At the PBEsol level, RuCoPt2Al6 (space group P3m1) shows an elastic modulus C33 of 288.9 GPa, an elastic modulus C44 of 68.37 GPa, a Poisson's ratio from the Hill-averaged bulk and shear moduli of 0.309, a v_L (polycrystal) of 5.675 km s⁻¹, an isotropic aggregate V_S of 2.985 km s⁻¹ and a θ_D from elastic constants of 402.2 K.
At the r²SCAN level, MgSn2P2 (space group R-3m) shows an elastic modulus C33 of 74.95 GPa, an elastic modulus C44 of 36.12 GPa, a Poisson's ratio from the Hill-averaged bulk and shear moduli of 0.252, a v_L (polycrystal) of 4.493 km s⁻¹, an isotropic aggregate V_S of 2.586 km s⁻¹ and a θ_D from elastic constants of 303.5 K.
At the PBEsol level, V3Pt5 (space group P4/mmm) shows an elastic modulus C33 of 422.7 GPa, an elastic modulus C44 of 130.1 GPa, a Poisson's ratio from the Hill-averaged bulk and shear moduli of 0.294, a v_L (polycrystal) of 5.134 km s⁻¹, an isotropic aggregate V_S of 2.772 km s⁻¹ and a θ_D from elastic constants of 381.5 K.
At the PBEsol level, ZrNbPd12Sb2 (space group I4/mmm) shows an elastic modulus C33 of 268.8 GPa, an elastic modulus C44 of 91.45 GPa, a Poisson's ratio from the Hill-averaged bulk and shear moduli of 0.339, a v_L (polycrystal) of 4.971 km s⁻¹, an isotropic aggregate V_S of 2.456 km s⁻¹ and a θ_D from elastic constants of 328.4 K.
According to r²SCAN, Sc3Pt2Ag (space group P4/mmm) has an elastic modulus C33 of 165.0 GPa, an elastic modulus C44 of 48.62 GPa, a Poisson's ratio from the Hill-averaged bulk and shear moduli of 0.340, a v_L (polycrystal) of 4.342 km s⁻¹, an isotropic aggregate V_S of 2.138 km s⁻¹ and a θ_D from elastic constants of 270.1 K.
According to HSE12, WCu2Zn (space group P4/mmm) has an elastic modulus C33 of 200.2 GPa, an elastic modulus C44 of 119.1 GPa, a Poisson's ratio from the Hill-averaged bulk and shear moduli of 0.300, a v_L (polycrystal) of 4.796 km s⁻¹, an isotropic aggregate V_S of 2.563 km s⁻¹ and a θ_D from elastic constants of 360.1 K.
At the r²SCAN level, Ag2ZnSiS4 (space group I-4) shows an elastic modulus C33 of 79.22 GPa, an elastic modulus C44 of 24.75 GPa, a Poisson's ratio from the Hill-averaged bulk and shear moduli of 0.365, a v_L (polycrystal) of 4.686 km s⁻¹, an isotropic aggregate V_S of 2.159 km s⁻¹ and a θ_D from elastic constants of 263.3 K.
At the r²SCAN level, BaLuTe2F (space group P4/mmm) shows an elastic modulus C33 of 139.0 GPa, an elastic modulus C44 of 18.40 GPa, a Poisson's ratio from the Hill-averaged bulk and shear moduli of 0.255, a v_L (polycrystal) of 3.771 km s⁻¹, an isotropic aggregate V_S of 2.162 km s⁻¹ and a θ_D from elastic constants of 228.4 K.
According to PBEsol, Ag5PO4Te (space group P4/nmm) has an elastic modulus C33 of 105.7 GPa, an elastic modulus C44 of 31.56 GPa, a Poisson's ratio from the Hill-averaged bulk and shear moduli of 0.362, a v_L (polycrystal) of 3.859 km s⁻¹, an isotropic aggregate V_S of 1.794 km s⁻¹ and a θ_D from elastic constants of 239.8 K.
At the PBEsol level, WPt4 (space group I4/m) shows an elastic modulus C33 of 441.6 GPa, an elastic modulus C44 of 163.1 GPa, a Poisson's ratio from the Hill-averaged bulk and shear moduli of 0.321, a v_L (polycrystal) of 4.721 km s⁻¹, an isotropic aggregate V_S of 2.425 km s⁻¹ and a θ_D from elastic constants of 327.9 K.
According to r²SCAN, Sc3HfAg4 (space group P4/mmm) has an elastic modulus C33 of 122.0 GPa, an elastic modulus C44 of 47.89 GPa and a Poisson's ratio from the Hill-averaged bulk and shear moduli of 0.361.
At the rVV10 level, silicon arsenide (space group R3m) shows an elastic modulus C33 of 35.52 GPa, an elastic modulus C44 of 10.37 GPa and a Poisson's ratio from the Hill-averaged bulk and shear moduli of 0.236.